Calculated properties

At the r2SCAN level, the gallium-germanium pair (Ga_Zr–Ge_Zr) in m-ZrO₂ (net charge -3 e) shows a Q_Zr (Bader, single atom at r = 4.0 Å from the defect centre) of 2.65 e and a Q_O (Bader, single atom at r = 4.4 Å from the defect centre) of -1.32 e.